{"formula": "MnCdSe2", "sg": "Cm, No. 8", "case": "-1.6% isotropic strain within the (001) plane", "xc": "LDA", "calculated energy gap [eV]": 0.58}
{"formula": "ZrCdN2", "sg": "P3m1, No. 156", "xc": "HSE06", "remark": "without LO-TO splitting", "highest Γ-point phonon frequency [cm⁻¹]": 659}
{"formula": "NiPd3Ir", "sg": "Cm, No. 8", "xc": "r²SCAN", "total magnetic moment per atom [Bohr magnetons per atom]": 0.47}
{"formula": "CaTiF6", "sg": "Fm-3m", "case": "on the lattice of CaWF6", "xc": "LDA", "calculated minimum direct band gap [eV]": 4.666}
{"formula": "Zr2SrCaO6", "sg": "I-42m, No. 121", "case": "at 4 gigapascals", "xc": "G0W0+BSE", "lowest direct exciton binding energy [eV]": 0.544, "energy of the first bright exciton [eV]": 5.590, "refractive index at 589 nm including excitonic effects": 2.034}
{"formula": "Zn3Cr3O8", "sg": "R-3m, No. 166", "case": "same cell size and shape as Mo3Zn3O8", "xc": "HSE06", "total magnetic moment per atom [Bohr magnetons per atom]": 0.57}
{"formula": "lithium niobate-type FeTiO3", "experiment": "FeTiO3 (ilmenite, R-3): ordered moment 4 μB (for Fe)", "xc": "EV93", "largest local spin magnetic moment μ_spin [μ_B]": 3.667}
{"formula": "In5NiY3", "sg": "P-62m, No. 189", "xc": "GGA-PBEsol", "density of states within about 0.2 eV of the Fermi energy [states/eV per atom]": 0.355, "shear modulus (VRH average) [GPa]": 48.46, "Hill Young's modulus E_H [GPa]": 120.1, "stiffness matrix element C11 [GPa]": 132.4, "stiffness matrix element C12 [GPa]": 48.03, "stiffness matrix element C13 [GPa]": 53.77}
{"formula": "C4O2S4", "sg": "P2_1/c, No. 14", "xc": "HSE06+D3", "calculated minimum direct band gap [eV]": 3.575, "hole conductivity effective mass (directional harmonic mean) [mₑ]": 3.987}
{"formula": "CrSCl", "sg": "P3m1", "case": "at 6 GPa", "xc": "SCAN0", "calculated energy gap [eV]": 3.85}
{"formula": "Zn4Pb4Se7Te", "sg": "P3m1, No. 156", "xc": "BLYP", "electron effective mass [mₑ]": 1.20}
{"formula": "VHf2S2Se4", "sg": "P-3m1, No. 164", "case": "-0.8% uniaxial strain parallel to [0001]", "xc": "HSE06+D3(BJ)", "remark": "doubtful", "calculated energy gap [eV]": 0.27}